Q: What does r²SCAN on r²SCAN+rVV10 geometries give for a C atom (in C2H8NSi; bonded to 3 H and N; one of 2 alike) of the adsorbed product of the step O-SiH(NMe2)2* → O-SiH2(NMe2)* + MeN=CH2 (earlier: SiH(NMe2)3 binds at O-H and loses NMe2 as HNMe2) on (101) face of alpha-cristobalite SiO2 carrying 4.9 hydroxyls per square nanometre as single silanols (surface coverage 0.61 nm⁻²) (remark: the product may have lower forms)?
A: The Bader charge on C in the ground state is 0.28 e, the Bader atomic charge q(C) in the core-hole final state, hole charge counted is -0.78 e, the Bader electrons gained by the adsorbate upon core-hole creation (overestimates the charge transfer) is 0.08 and the max–min spread in initial-state C 1s chemical shifts among like atoms is 0.29 eV.

Task: estimate the r²SCAN on r²SCAN+rVV10 geometries result for a C atom (bonded to 3 H and C; C-C 1.48 Å) of intact adsorbed acetylacetone (enol) on pristine β-Si3N4(0001) (surface coverage 0.67 nm⁻²) (remark: the surface is metastable, as it has a lower form; at best metastable, as a reacted form is lower).
Answer: Bader charge on C in the ground state 0.01 e, Bader atomic charge q(C) in the core-hole final state, hole charge counted -1.16 e and Bader electrons gained by the adsorbate upon core-hole creation (overestimates the charge transfer) 0.22

Task: estimate the r²SCAN on r²SCAN+rVV10 geometries result for a C atom (in C9H9O3Ru; bonded to O and Ru; one of 3 alike) of the adsorbed product of the step Ru(dmbd)(CO)3 → C9H9O3Ru* + H* (Ru(dmbd)(CO)3 dissociates at a C-H bond of one of the diene's methyls; dmbd = 2,3-dimethylbutadiene) on adsorbate-free Ru(0001) (surface coverage 0.99 nm⁻²) (remark: the product may have lower forms).
Answer: Bader charge on C in the ground state 1.00 e and max–min spread in initial-state C 1s chemical shifts among like atoms 0.07 eV

Task: estimate the r²SCAN on r²SCAN+rVV10 geometries result for a C atom (in C5H5Ru; bonded to H, 2 C and Ru; one of 5 alike) of the adsorbed product of the step O-H* + RuCp2 → O-Ru(C5H5)* + CpH on hydroxylated monoclinic HfO2(-111) surface (2.3 terminal OH/nm², 2.3 bridging OH/nm²) (surface coverage 0.76 nm⁻²) (remark: the product may have lower forms).
Answer: Bader charge on C in the ground state -0.16 e, Bader atomic charge q(C) in the core-hole final state, hole charge counted -1.21 e, Bader electrons gained by the adsorbate upon core-hole creation (overestimates the charge transfer) 0.30 and max–min spread in initial-state C 1s chemical shifts among like atoms 0.27 eV

Q: What does r²SCAN on r²SCAN+rVV10 geometries give for a C atom (in a molecule with no bond to the surface; bonded to 3 H and C; one of 2 alike) of intact adsorbed acetylacetone (enol) on hydroxylated α-Al2O3(0001) (15.3 bridging OH/nm²) (surface coverage 0.73 nm⁻²)?
A: The Bader charge on C in the ground state is -0.06 e, the Bader atomic charge q(C) in the core-hole final state, hole charge counted is -1.14 e, the Bader electrons gained by the adsorbate upon core-hole creation (overestimates the charge transfer) is 0.07 and the max–min spread in initial-state C 1s chemical shifts among like atoms is 0.27 eV.

Q: What does r²SCAN on r²SCAN+rVV10 geometries give for a C atom (bonded to H and 2 C; one of 3 alike) of intact adsorbed pyridine on adsorbate-free Al(111) (surface coverage 0.91 nm⁻²) (remark: a charge-transfer final state, so the main line may lie higher)?
A: The Bader atomic charge q(C) in the core-hole final state, hole charge counted is -1.26 e and the Bader electrons gained by the adsorbate upon core-hole creation (overestimates the charge transfer) is 0.98.

Q: What does r²SCAN on r²SCAN+rVV10 geometries give for a C atom (in C2H6Al; bonded to 3 H and Al) of reacted AlHMe2 (split into C2H6Al (on Ru) and H (on Ru)) on bare RuAl(110) (coverage 1.00 per nm²) (remark: other products may be lower)?
A: The Bader charge on C in the ground state is -0.70 e, the Bader atomic charge q(C) in the core-hole final state, hole charge counted is -1.35 e and the Bader electrons gained by the adsorbate upon core-hole creation (overestimates the charge transfer) is 0.61.

Q: What does r²SCAN on r²SCAN+rVV10 geometries give for a C atom (in C4F3; bonded to 2 C, and to Si and Ti of the surface) of reacted hexafluorobutadiene (split into C4F3 (on Si and Ti) and 3 × F (on Ti)) on clean C54-TiSi2(001) (surface coverage 0.64 nm⁻²) (remark: the thin slab distorts; the surface is metastable, as it has a lower form; other products may be lower)?
A: The Bader charge on C in the ground state is -0.68 e, the Bader atomic charge q(C) in the core-hole final state, hole charge counted is -1.58 e and the Bader electrons gained by the adsorbate upon core-hole creation (overestimates the charge transfer) is 0.87.